Calculated properties

1. monoclinic HfO2 (P21/c), C on O's site next to Sc on Hf's site, charge +2, spin 1/2, on the O site with 3 Hf at a mean 2.08 Å, about C1 symmetry, nucleus: Hf with 6 O at 2.03 to 2.29 Å and 1 C at 2.44 Å, 2.44 Å from the atom with the most spin: DD-PBE0 on HSE06 geometries (remark: the isotropic part lacks core polarization) isotropic ¹⁷⁷Hf hyperfine coupling a 63.6 MHz, axial ¹⁷⁷Hf hyperfine coupling b (A∥ = a + 2b) 6.57 MHz